Simulation summary

r²SCAN run on SrAu2In5 (space group Immm) finished: plasma frequency = 4.80 eV, rms Fermi velocity = 8.20 ×10⁵ m/s, resistivity times mean free path = 18.3 ×10⁻¹⁶ Ω m², lowest plasma frequency = 4.30 eV, highest plasma frequency = 5.61 eV, resistivity times mean free path along best axis = 13.7 ×10⁻¹⁶ Ω m²